First-principles data

DFT (PBE) gives NiSb2 in Pnnm (-2.4% biaxial strain parallel to (001)) a theoretical band-gap energy of 0.00 eV.
HSE06@PBE predicts that GeSiAs2Cl2 in C2 (+1.5% biaxial strain parallel to (001)) has a theoretical band-gap energy of 1.48 eV.
revTPSS gives Cd5HgS3Te3 in P3m1 (+2% biaxial strain parallel to (11-20)) a theoretical band-gap energy of 0.00 eV.
GLLB-SC predicts that SiO2 in P6222 has a theoretical band-gap energy of 9.83 eV. As measured, SiO2 (phase not stated) has a band gap of 9.0 eV (indirect).
HSE06@PBE predicts that SnZnO2 in P4/nmm has a theoretical band-gap energy of 1.91 eV.
hybrid DFT (HSE06) gives Sc2O2S in I4/mmm a theoretical band-gap energy of 2.64 eV.
DFT (PBEsol) gives Na2TlBC2 in P-6m2 a theoretical band-gap energy of 0.00 eV.
hybrid DFT (HSE06) predicts that GeSi3 in P-4m2 (+3.6% biaxial strain parallel to (100)) has a theoretical band-gap energy of 0.71 eV.